Within r2SCAN+rVV10, In4TeSe2 in Pnnm is found to have a density of 6.08 g/cm3, a decomposition energy (negative if stable) of 19 meV atom⁻¹ and a cohesion energy of 3.12 eV atom⁻¹.